First-principles data

With PBE+rVV10L, we obtain for hexagonal WReS4 (P-6m2, no. 187) a formation energy of -0.60 eV per atom.
With MACE-MPA-0 (machine-learned potential), we obtain for orthorhombic ZrTeS5 (Amm2, no. 38) a formation energy of -0.37 eV per atom.
Calculations on trigonal ordered GeS1.5Se0.5 (P3m1, no. 156) with PBE+D3(BJ) yield a formation energy of -0.28 eV per atom.
Calculations on trigonal NbSiC2 (P3m1, no. 156) with MACE-MPA-0 (machine-learned potential) yield a formation energy of -0.05 eV per atom.
With PET-OMat-S (machine-learned potential), we obtain for Hg2SSe (P3m1) a formation energy of -0.15 eV per atom.
With PBE, we obtain for monoclinic YGaAl2N4 (P2/m, no. 10) (remark: doubtful: it includes the strain energy of another functional's geometry) a formation energy of -0.90 eV per atom.
With PET-OMAD-S (machine-learned potential), we obtain for monoclinic HfZr2CN2 (C2, no. 5) (C2 order with 50% unlike pairs) a formation energy of -1.69 eV per atom.
Calculations on tetragonal Fe2Ni3 (I4/mmm, no. 139) with PET-OMat-S (machine-learned potential) yield a formation energy of 0.02 eV per atom.
Calculations on CSi2O6 (C2) with PBEsol (remark: doubtful: it includes the strain energy of another functional's geometry) yield a formation energy of -2.22 eV per atom.
Calculations on tetragonal ordered SrHf0.5Zr0.5O3 (I4/m, no. 87) with revTPSS (remark: doubtful: it includes the strain energy of another functional's geometry) yield a formation energy of -3.38 eV per atom.
With LDA, we obtain for orthorhombic CdGeO2 (Pnma, no. 62) (remark: doubtful: it includes the strain energy of another functional's geometry) a formation energy of -1.18 eV per atom.
With PBE, we obtain for LiAg7O4 (R-3m) (remark: doubtful: it includes the strain energy of another functional's geometry) a formation energy of -0.28 eV per atom.